Computed values

RPBE run on fcc Pt, neutral single vacancy, 27-site supercell finished: density of states within about 0.4 eV of the Fermi energy = 1.420 states/eV per atom
GGA-PBE run on C5Si4Ta [P3m1], neutral interstitial silicon, 40-site supercell finished: density of states within about 0.4 eV of the Fermi energy = 0.199 states/eV per atom
GGA-PBE run on Cd3SSe2 [P-3m1] finished: density of states within about 0.4 eV of the Fermi energy = 0.135 states/eV per atom
GGA-PBEsol run on SrPd5 [P6/mmm] finished: density of states within about 0.4 eV of the Fermi energy = 0.842 states/eV per atom
GGA-PBEsol run on FeHfPb [P-62m] finished: density of states within about 0.4 eV of the Fermi energy = 0.875 states/eV per atom, spin polarization P close to the Fermi level = -12.62 %, max. atomic spin moment ms = 1.644 μB
GGA-PBEsol run on ZrW6 [Fmmm] finished: density of states within about 0.4 eV of the Fermi energy = 0.556 states/eV per atom
WC run on hexagonal close-packed Re finished: density of states within about 0.4 eV of the Fermi energy = 0.829 states/eV per atom
r²SCAN run on AlAsC2Ti4 [P-6m2], neutral aluminum-site vacancy, 32-site supercell finished: density of states within about 0.4 eV of the Fermi energy = 0.553 states/eV per atom
DFT-LDA run on Bi2Ga2InSb [P3m1] finished: density of states within about 0.4 eV of the Fermi energy = 0.112 states/eV per atom
DFT-LDA run on AsNb2P [Imm2] finished: density of states within about 0.4 eV of the Fermi energy = 0.291 states/eV per atom
GGA-PBEsol run on Ba2Pd4Bi3As [I4mm] finished: density of states within about 0.4 eV of the Fermi energy = 0.576 states/eV per atom
r²SCAN run on AuCuNi4Sn2 [R-3m], neutral nickel-site vacancy (next to 1 Au, 3 Cu, 6 Ni and 4 Sn), 32-site supercell finished: density of states within about 0.4 eV of the Fermi energy = 0.495 states/eV per atom
GGA-PBEsol run on AgCuIn2Ni4 [Pm] finished: density of states within about 0.4 eV of the Fermi energy = 0.618 states/eV per atom
r²SCAN run on WGeSi [Cm] finished: density of states within about 0.4 eV of the Fermi energy = 0.150 states/eV per atom
GGA-PBE run on VO2(B) [C2/m], (100) surface, 17.2 Å film finished: density of states within about 0.4 eV of the Fermi energy = 0.416 states/eV per atom, spin polarization P close to the Fermi level = 84.52 %, max. atomic spin moment ms = 1.062 μB
r²SCAN+rVV10 run on As3SeZr2 [P4mm], selenium-site bromine, 1/4 substitution finished: density of states within about 0.4 eV of the Fermi energy = 0.247 states/eV per atom